Simulation summary

indium gallium oxide (amorphous, 1 In per 1 Ga), In atom (neighbours O at 2.10, 2.12, 2.18, 2.24, 2.26 and 2.44 Å; nearest metal Ga at 3.06 Å; 4.8 Å from the defect) at an O vacancy with one H 3.2 Å away (charge 0; as H on metal; the missing O was bonded to 1 In and 2 Ga; the metals nearest to the vacant site are In at 1.6 Å, Ga at 2.0 Å, Ga at 2.7 Å, Ga at 3.5 Å and In at 3.7 Å) | DFT-r2SCAN (remark: not checked against measurements; a learned potential made the glass; this method's Ga and In couplings were 30 to 70% too small in two measured radicals; the isotropic part lacks core polarization; this form is never the stable one in HSE06) | isotropic hyperfine interaction with the indium-115 nucleus 45.7 MHz | weakest principal hyperfine coupling to the indium-115 nucleus 43.1 MHz | principal hyperfine parameter A<sub>ii</sub> of ¹¹⁵In (second largest in magnitude) 43.9 MHz | largest-magnitude eigenvalue of the In-115 hyperfine matrix 50.3 MHz
underdense amorphous InGaZnO<sub>4</sub> of density 4.75 g/cm³, In atom (neighbours O at 2.10, 2.13, 2.16, 2.25 and 2.39 Å; nearest metal Zn at 3.19 Å; 3.67 Å from the defect) at an O vacancy (charge +1; the missing O was bonded to 1 In, 1 Ga and 2 Zn; nearest metals Ga at 2.0 Å, In at 2.1 Å, Zn at 2.7 Å, Zn at 2.8 Å and In at 3.3 Å) | DFT-r2SCAN (remark: not checked against measurements; a learned potential made the glass; this method's Ga and In couplings were 30 to 70% too small in two measured radicals; the isotropic part lacks core polarization; this form is never the stable one in HSE06) | isotropic hyperfine interaction with the indium-115 nucleus 758 MHz | weakest principal hyperfine coupling to the indium-115 nucleus 729 MHz | principal hyperfine parameter A<sub>ii</sub> of ¹¹⁵In (second largest in magnitude) 733 MHz | largest-magnitude eigenvalue of the In-115 hyperfine matrix 813 MHz